Computed values

Task: estimate the r2SCAN-D4//ωB97X-D3(BJ) result for the gas-phase dissociative ionization e⁻ + AlMe2(OPh) → AlMe(OPh)⁺ (rearranged) + CH3 + 2 e⁻ (remark: not checked against measurements).
Answer: thermodynamic threshold (T = 0 K) 9.63 eV

Q: What does CCSD(T)//ωB97X-D3(BJ) give for gaseous MoFCl3 (name: trichlorofluoromolybdenum) (remark: not checked against measurements; spin-contaminated)?
A: The vertical electron affinity is 1.73 eV.

Task: estimate the r2SCAN result for ZnO (P63mc) at a doping level of 1.2×10²¹ cm⁻³ (2.78% substitution of O by H) (periodically repeated neutral impurity with 3m point symmetry, at the pure host's r2SCAN lattice constants) (remark: the same calculation in HSE06 missed its lab check; another form is close in energy, and other methods may prefer it).
Answer: spin-orbit-induced relative change in m*_opt of the undoped host at equivalent rigid-band electron doping 0.0 %

Task: estimate the harmonic transition-state theory on RPBE//rev-vdW-DF2 result for the reaction Ni(acac)2* → Ni(CH3C(O)CC(CH3)O)(acac)* + H* on Al/Ni-terminated NiAl(110) precovered with 1.8 acac per nm² (1.64 nm² cell, acac: acetylacetonate) (remark: may be too fast, as any rise to the separated fragments isn't counted; the reactant is unbound in this method, so this means little).
Answer: decadic logarithm of the forward rate coefficient in s⁻¹ at 200 °C -6.0, decadic logarithm of the forward rate coefficient in s⁻¹ at 300 °C -2.6 and decadic logarithm of the forward rate coefficient in s⁻¹ at 400 °C -0.2

Q: What does r2SCAN give for B_O in corundum (aluminium oxide)?
A: The number of unpaired electrons per defect of charge +5 is 0.0, the number of unpaired electrons per defect of charge +3 is 0.0, the number of unpaired electrons per defect of charge +2 is 1, the number of unpaired electrons per defect of charge +1 is 0.0, the number of unpaired electrons per defect of charge 0 is 1 and the number of unpaired electrons per defect of charge -1 is 0.0.

Q: What does PBE0-D3(BJ)//ωB97X-D3(BJ) give for the reaction CFBr₃(g) → CFBr₂(g) + Br(g) (remark: not checked against measurements)?
A: The D_0 is 2.43 eV.

Q: What does r2SCAN+rVV10//rev-vdW-DF2 give for AlH₂(acac) adsorbed on Al/Ir-terminated IrAl(110) (acac: acetylacetonate) (remark: the same calculation in rev-vdW-DF2 missed its lab check on binding energies; a bond is so stretched that an adsorbate may be little more than its pieces)?
A: The ΔG of adsorption at 200 °C and a pressure of 10 Pa, harmonic adsorbate model is -2.92 eV, the ΔG of adsorption at 300 °C and a pressure of 10 Pa, harmonic adsorbate model is -2.64 eV and the ΔG of adsorption at 400 °C and a pressure of 10 Pa, harmonic adsorbate model is -2.37 eV.

Q: What does LAK + Boltzmann transport with a constant mean free path give for LaIrGe₃ [I4mm] (r²SCAN geometry) (remark: the same calculation in r2SCAN missed its lab check)?
A: The single-band carrier concentration at 295 K from the absolute value of the mean R_H is 3.92 ×10²² cm⁻³ and the ratio of Hall mobility to mean free path (in nm) at 295 K is 0.730 cm2/V·s.